Formula; System; Method; Remark; Result
gas-phase reaction Pt(CH2CHCH2)2 + CH3SH → Pt(CH2CHCH2)(CH3S) + CH3CHCH2; -; r2SCAN-D4//ωB97X-D3(BJ); the same calculation in ωB97M-V missed its lab check on transition metals' reaction enthalpies; ΔH of reaction at 298 K -18.2 kJ/mol
gas-phase reaction WO(CH3O)2F2 + CH3OH → WO(CH3O)3F + HF; -; PW6B95-D3(BJ)//ωB97X-D3(BJ); the same calculation in ωB97M-V missed its lab check on transition metals' reaction enthalpies; ΔH of reaction at 298 K 17.8 kJ/mol
gas-phase oxidative addition of HI to Mo(C6H6)(CO)2 to form MoH(C6H6)I(CO)2; -; ωB97M-V//ωB97X-D3(BJ); "this method missed its lab check on transition metals' reaction enthalpies; the path may end in a higher isomer of the product"; "ΔH of reaction at 298 K -195.0 kJ/mol; Gibbs free energy of the products relative to the reactants at 100 °C and 1 bar -139.9 kJ/mol; Gibbs free energy of the products relative to the reactants at 200 °C and 1 bar -124.7 kJ/mol; Gibbs free energy of the products relative to the reactants at 300 °C and 1 bar -109.5 kJ/mol; Gibbs free energy of the products relative to the reactants at 400 °C and 1 bar -94.4 kJ/mol"
gas-phase ligand exchange Ni(acac)2 + AlI3 → Ni(acac)I + Al(acac)I2; acac: acetylacetonate; r2SCAN-D4//ωB97X-D3(BJ); "not checked against measurements; a ground state's spin is unsure"; ΔH of reaction at 298 K -130.6 kJ/mol
gas-phase reaction Hf(OH)2Cl2 + H2O → Hf(OH)3Cl + HCl; -; PW6B95-D3(BJ)//ωB97X-D3(BJ); the same calculation in ωB97M-V missed its lab check on transition metals' reaction enthalpies; ΔH of reaction at 298 K 31.3 kJ/mol
gas-phase reaction Ta(NH2)I4 + NH3 → Ta(NH2)2I3 + HI; -; CCSD(T)//ωB97X-D3(BJ); the same calculation in ωB97M-V missed its lab check on transition metals' reaction enthalpies; ΔH of reaction at 298 K 30.8 kJ/mol
the gas-phase protolysis CrO2Cl2 + HN(CH3)2 → CrO2(N(CH3)2)Cl + HCl; -; r2SCAN-D4//ωB97X-D3(BJ); the same calculation in ωB97M-V missed its lab check on transition metals' reaction enthalpies; ΔH of reaction at 298 K -27.0 kJ/mol
gas-phase reaction W(CH3O)F5 + CH3OH → W(CH3O)2F4 + HF; -; r2SCAN-D4//ωB97X-D3(BJ); the same calculation in ωB97M-V missed its lab check on transition metals' reaction enthalpies; ΔH of reaction at 298 K -5.5 kJ/mol
gas-phase ligand-exchange reaction Hf(CH3O)4 + GeH4 → HfH(CH3O)3 + GeH3OCH3; -; ωB97M-V//ωB97X-D3(BJ); not checked against measurements; "ΔH of reaction at 298 K 136.9 kJ/mol; Gibbs free energy of the products relative to the reactants at 100 °C and 1 bar 125.1 kJ/mol; Gibbs free energy of the products relative to the reactants at 200 °C and 1 bar 120.4 kJ/mol; Gibbs free energy of the products relative to the reactants at 300 °C and 1 bar 115.4 kJ/mol; Gibbs free energy of the products relative to the reactants at 400 °C and 1 bar 110.2 kJ/mol"
gas-phase reaction of the precursor Ir(hfac)(CO) with the co-reactant SiH2Cl2, giving Ir(SiH2Cl)(hfac)Cl(CO) by oxidative addition; hfac: hexafluoroacetylacetonate; r2SCAN-D4//ωB97X-D3(BJ); the same calculation in ωB97M-V missed its lab check on transition metals' reaction enthalpies; ΔH of reaction at 298 K -191.5 kJ/mol
protonolysis reaction Al(CH3)2Cl + HN(CH3)2 → Al(N(CH3)2)(CH3)Cl + CH4 in the gas phase; -; PBE0-D3(BJ)//ωB97X-D3(BJ); -; ΔH of reaction at 298 K -91.3 kJ/mol
(MeCp)Rh(chd) + CH3OH gas-phase protolysis to Rh(CH3O)(chd) + MeCpH; MeCpH: 1-methylcyclopentadiene, chd: 1,3-cyclohexadiene; PBE0-D3(BJ)//ωB97X-D3(BJ); the same calculation in ωB97M-V missed its lab check on transition metals' reaction enthalpies; ΔH of reaction at 298 K 173.6 kJ/mol
the gas-phase protolysis Al(CH3CH(CH3)O)(CH3)F + HF → Al(CH3CH(CH3)O)F2 + CH4; -; ωB97M-V//ωB97X-D3(BJ); -; "ΔH of reaction at 298 K -165.0 kJ/mol; Gibbs free energy of the products relative to the reactants at 100 °C and 1 bar -161.8 kJ/mol; Gibbs free energy of the products relative to the reactants at 200 °C and 1 bar -160.9 kJ/mol; Gibbs free energy of the products relative to the reactants at 300 °C and 1 bar -159.9 kJ/mol; Gibbs free energy of the products relative to the reactants at 400 °C and 1 bar -158.7 kJ/mol"
the gas-phase silylation ScBr3 + SiHCl3 → Sc(SiCl3)Br2 + HBr; -; ωB97M-V//ωB97X-D3(BJ); "not checked against measurements; an atom bridges the metal and another atom in the product"; "ΔH of reaction at 298 K 145.9 kJ/mol; Gibbs free energy of the products relative to the reactants at 100 °C and 1 bar 148.6 kJ/mol; Gibbs free energy of the products relative to the reactants at 200 °C and 1 bar 149.9 kJ/mol; Gibbs free energy of the products relative to the reactants at 300 °C and 1 bar 151.2 kJ/mol; Gibbs free energy of the products relative to the reactants at 400 °C and 1 bar 152.4 kJ/mol"
the gas-phase protolysis PtF6 + CH3C(O)OH → Pt(CH3C(O)O)F5 + HF; -; r2SCAN-D4//ωB97X-D3(BJ); "the same calculation in ωB97M-V missed its lab check on transition metals' reaction enthalpies; strong spin-orbit coupling is left out"; ΔH of reaction at 298 K -47.3 kJ/mol
gas-phase abstraction pathway from SiH(CH3)3 + CF3 to SiH(CH2)(CH3)2 + CHF3; -; PW6B95-D3(BJ)//ωB97X-D3(BJ); -; ΔH of reaction at 298 K -14.1 kJ/mol
gas-phase ligand-exchange reaction AlH(CH3)2 + BBr3 → AlH(CH3)Br + BBr2CH3; -; ωB97M-V//ωB97X-D3(BJ); not checked against measurements; "ΔH of reaction at 298 K -120.5 kJ/mol; Gibbs free energy of the products relative to the reactants at 100 °C and 1 bar -124.4 kJ/mol; Gibbs free energy of the products relative to the reactants at 200 °C and 1 bar -125.3 kJ/mol; Gibbs free energy of the products relative to the reactants at 300 °C and 1 bar -126.3 kJ/mol; Gibbs free energy of the products relative to the reactants at 400 °C and 1 bar -127.1 kJ/mol"
the gas-phase insertion TiI4 + SiHCl → Ti(SiHClI)I3; -; PBE0-D3(BJ)//ωB97X-D3(BJ); the same calculation in ωB97M-V missed its lab check on transition metals' reaction enthalpies; ΔH of reaction at 298 K -139.0 kJ/mol
gas-phase reaction SiHCl3 + CH3SH → SiCl3SCH3 + H2; -; CCSD(T)//ωB97X-D3(BJ); -; ΔH of reaction at 298 K -49.3 kJ/mol
gas-phase reaction Ta(CH3O)2F3 + CH3OH → Ta(CH3O)3F2 + HF; -; ωB97M-V//ωB97X-D3(BJ); this method missed its lab check on transition metals' reaction enthalpies; "ΔH of reaction at 298 K 28.2 kJ/mol; Gibbs free energy of the products relative to the reactants at 100 °C and 1 bar 36.6 kJ/mol; Gibbs free energy of the products relative to the reactants at 200 °C and 1 bar 39.3 kJ/mol; Gibbs free energy of the products relative to the reactants at 300 °C and 1 bar 42.1 kJ/mol; Gibbs free energy of the products relative to the reactants at 400 °C and 1 bar 44.8 kJ/mol"
the gas-phase ligand exchange Ru(CH2CHCH2)2(cod) + Al(CH3)3 → Ru(CH2CHCH2)(CH3)(cod) + Al(CH2CHCH2)(CH3)2; cod: 1,5-cyclooctadiene; PW6B95-D3(BJ)//ωB97X-D3(BJ); not checked against measurements; ΔH of reaction at 298 K 126.2 kJ/mol
the gas-phase ligand exchange SnCl2 + BBr3 → SnBrCl + BBr2Cl; -; ωB97M-V//ωB97X-D3(BJ); not checked against measurements; "ΔH of reaction at 298 K -22.5 kJ/mol; Gibbs free energy of the products relative to the reactants at 100 °C and 1 bar -27.8 kJ/mol; Gibbs free energy of the products relative to the reactants at 200 °C and 1 bar -29.2 kJ/mol; Gibbs free energy of the products relative to the reactants at 300 °C and 1 bar -30.5 kJ/mol; Gibbs free energy of the products relative to the reactants at 400 °C and 1 bar -31.9 kJ/mol"
the gas-phase protolysis SiHF2CH3 + HF → SiHF3 + CH4; -; PW6B95-D3(BJ)//ωB97X-D3(BJ); -; ΔH of reaction at 298 K -146.3 kJ/mol
gas-phase ligand exchange YCp3 + AlH3 → YHCp2 + AlH2Cp; -; PW6B95-D3(BJ)//ωB97X-D3(BJ); not checked against measurements; ΔH of reaction at 298 K 99.7 kJ/mol